DFT results

compound & symmetry & system & theory & remark & result & experiment \\
\hline
SiO2 & P6222 & -2.4% uniaxial strain along [1-100] & HSE06@PBE & - & theoretical band gap 7.43 eV & unstrained SiO2 (α-quartz, P3121): band gap 8.9 eV \\
Sr$_2$Zr$_2$Ir$_4$Ga & C2/m & - & WC & - & theoretical band gap 0.00 eV & - \\
dipotassium sodium aluminum hexafluoride & Fm-3m & biaxially strained by +0.75% in the (111) plane & DFT (PBE) & - & energy relative to the unstrained cell 0.203 meV/atom; mean in-plane stress, positive in tension 0.659 GPa & - \\
LuNi$_2$Si$_2$ & I4/mmm & biaxially strained by -1% in the (001) plane & DFT (PBEsol) & without LO-TO splitting & highest zone-center phonon 437 cm⁻¹ & - \\
hexagonal yttrium monoaluminate & P6$_3$/mmc & - & r2SCAN meta-GGA & - & electron effective mass 0.42 electron masses & - \\
AsGa4AlN6 & P3m1 & - & HSE06@PBE & - & theoretical smallest direct gap 1.289 eV & - \\
Ni$_2$TaSi & P4mm & - & PET-OMat-S (machine-learned potential) & - & formation energy -0.30 eV per atom & - \\
tantalum(V) oxide & Pbam & biaxially strained by -1% in the (001) plane & DFT (PBEsol) & - & lowest optical phonon at the zone centre (negative if imaginary) 50.96 cm⁻¹; mean electronic relative permittivity 4.064; long-wavelength refractive index (mean over directions) 2.016 & unstrained Ta2O5 (phase not stated): electronic permittivity 4.84 (refractive index squared), refractive index 2.24 (single crystal, at 514.5 nm) \\